Simulation summary

Q: What does r2SCAN+rVV10 give for a free-standing (001) slab of polar orthorhombic (Pca21) ZrO₂ with 6 cation layers (polar along c, both faces bare and identified by their as-cleaved polarity) (remark: not checked against measurements; the film left that phase as it relaxed, and what it became depends on the search)?
A: The surface excess stress per side of the slab, parallel to the 5.06 Å cell axis (negative if compressive) is 0.94 N/m, the surface excess stress per side of the slab, at right angles to the 5.06 Å cell axis (negative if compressive) is 6.99 N/m and the absolute excess shear stress per surface along the 5.06 Å lattice vector is 3.45 N/m.